Crystal	System	Functional	Shortest Rh(adsorbate)–Rh(surface) bond length [Å]	Smallest bond length between C of the adsorbate and Rh of the surface [Å]	max. Rh-C bond length (adsorbate) [Å]	Largest C-C bond length inside the adsorbate [Å]	Adsorbate Rh–H bond length [Å]
Rh(CH2CHCHCH2)Cp adsorbed on Rh(111) precovered with 7.6 CO per nm²	1.57 nm² cell	rev-vdW-DF2	2.59	2.13	2.52	1.49	1.93